Computed values

According to r2SCAN, SnAuYS3 [Pnma, no. 62] (600 K) has a phonon frequency below which 50% of the heat is carried for a grain size of 100 nm of 32 cm-1 and a phonon frequency below which 90% of the heat is carried for a grain size of 100 nm of 141 cm-1.